DFT results

rhombohedral Li4TaNb3O12 in No. 146 was studied in optB88-vdW (remark: doubtful: it includes the strain energy of another functional's geometry), where its ΔH_mix relative to LiNbO3 (R3c) and LiTaO3 (R3c) equals 1.029 meV atom⁻¹.
rhombohedral Li2TaNbO6 in No. 146 was studied in GGA-PBE, where its ΔH_mix relative to LiNbO3 (R3c) and LiTaO3 (R3c) equals 3.133 meV atom⁻¹.